Calculated properties

Within r2SCAN+U+rVV10, CrInRb₂Cl₆ (space group Fm3̄m) is found to have an enthalpy of formation of -1.7 eV/atom.
Within HSE06 hybrid DFT, CsRbMoO4 (space group Pnma) is found to have an enthalpy of formation of -2.1 eV/atom.
ThBi₂O₄F₂ (space group I4/mmm) was studied in r2SCAN+rVV10, where its enthalpy of formation equals -2.7 eV/atom.
GaNaCs₂Br₆ (space group Fm3̄m) was studied in r2SCAN+rVV10, where its enthalpy of formation equals -1.6 eV/atom.